DFT results

tetragonal CaFe2Si2 (I4/mmm), -1% uniaxial deformation along [001] by GGA-PBEsol -> electronic DOS in a window of about ±0.2 eV centered on the Fermi energy 0.872 states/eV per atom, spin polarisation in the vicinity of the Fermi level -38.36 %, maximum atom-resolved spin moment 0.647 μB, magnetocrystalline anisotropy energy E_MCA (positive favors an easy axis) -0.010 meV per atom, magnetocrystalline anisotropy energy density (positive for an easy axis) -0.107 MJ/m³, orbital moment m_orb of the most strongly magnetic element 0.017 μB
Ti4CoCu (P4/mmm), +1% biaxial strain in the (110) plane by PBEsol+DMFT -> long-time d-shell moment in the paramagnet (maximum over sites) 0.313 μB, largest unscreened (instantaneous) d-shell local moment 1.675 μB, QP mass enhancement 1.332
trigonal Re2Sn2S7Se (P3m1) by LDA (VWN) -> magnetic moment per atom 0.1 μB per atom
tetragonal HfV2WO10 (P4), pressure: 10 GPa by r²SCAN -> absorption edge at α = 10 μm⁻¹ 3.433 eV, real refractive index (589 nm) 2.722, optical extinction coefficient at a wavelength of 589 nm 0.071, real refractive index (193 nm) 1.948
monoclinic C8H6Te2 (P2_1/c) by r2SCAN+D3(BJ)-ATM -> volume 14 Å³ per atom
trigonal Hg4Sn2S3Te3 (P3m1) by HSE -> calculated bandgap 0.0 eV
tetragonal Mo2FePt9 (P4/mmm), keeping the Cr2FePt9 lattice by HSE -> electronic DOS in a window of about ±0.4 eV centered on the Fermi energy 0.513 states/eV per atom, spin polarisation in the vicinity of the Fermi level 21.12 %, maximum atom-resolved spin moment 3.881 μB
triclinic C18H14O2Se2 (P-1) by HSE06+D3 -> density ρ 1.765 g/cc, mean nearest-neighbor separation 1.172 Å, lattice constant a 3.948 Å, b 10.09 Å, lattice parameter c 10.89 Å, average distance from the Se site to its 2 nearest neighbors 1.863 Å
cubic Ba2WMoO6 (Fm-3m), pressure: 10 GPa by GGA-PBEsol -> electronic DOS in a window of about ±0.2 eV centered on the Fermi energy 0.372 states/eV per atom
tetragonal manganese aluminum (MnAl) (P4/mmm), +1.5% uniaxial deformation along [110] by r²SCAN -> electronic DOS in a window of about ±0.2 eV centered on the Fermi energy 0.514 states/eV per atom, average electron speed at the Fermi level 5.184 10⁵ m/s, spin polarisation in the vicinity of the Fermi level -46.48 %, maximum atom-resolved spin moment 2.724 μB, energy relative to the unstrained structure 1.553 meV per atom, uniaxial stress (tension positive) 2.409 GPa [experiment: unstrained MnAl (τ, P4/mmm): ordered moment 1.94 μB (for Mn)]
monoclinic ZrNi3Ge2Si2 (Pm) by r²SCAN -> volume 14 Å³ per atom
NbVF6 (Fm-3m) by LDA+U (remark: not the ground state) -> volume 16 Å³ per atom